First-principles data

PBEsol + spin-orbit coupling + Landauer transport gives Cu-decorated Σ3 (112)[11̄0] coherent twin boundary of bcc W (dopant on W site, 8.13 dopant atoms/nm²) (remark: the same calculation in r2SCAN missed its lab check on pure metals' clean boundaries; the functionals differ widely on the added resistance; may not be converged) a segregation-induced change in GB specific resistance of 0.15 fΩ m², a RA of 1.34 fΩ m², a mean electron reflection probability of 51.1 % and a G/A (Landauer) of 0.3824 ×10¹⁵ S/m².
PBEsol + Landauer transport gives Mo at the Σ3 (111)[1-10] symmetric tilt grain boundary (coherent twin) in fcc Ir (substituting for Ir, 5.21 solute atoms per nm²) (remark: the same calculation in r2SCAN missed its lab check on pure metals' clean boundaries; may not be converged) a segregation-induced change in GB specific resistance of 0.272 fΩ m², a RA of 0.369 fΩ m², a mean electron reflection probability of 41.4 % and a G/A (Landauer) of 1.123 ×10¹⁵ S/m².
LAK + Landauer transport gives W substituting for Sc at the Σ11 (113)[1-10] symmetric tilt grain boundary in L12 Al3Sc (1.81 solute atoms per nm²) (remark: the same calculation in r2SCAN missed its lab check on pure metals' clean boundaries; may not be converged) a segregation-induced change in GB specific resistance of -0.2 fΩ m², a RA of 1.58 fΩ m², a mean electron reflection probability of 47.4 % and a G/A (Landauer) of 0.3002 ×10¹⁵ S/m².
PBEsol + Landauer transport gives the W-decorated Σ7(321)/[1̄11] STGB in fcc-Rh (dopant on Rh site, 3.7 dopant atoms/nm²) (remark: the same calculation in r2SCAN missed its lab check on pure metals' clean boundaries; the solute hardly binds there; the solute's site lies off the boundary plane; may not be converged) a segregation-induced change in GB specific resistance of 0.174 fΩ m², a RA of 0.681 fΩ m², a mean electron reflection probability of 61.0 % and a G/A (Landauer) of 0.8957 ×10¹⁵ S/m².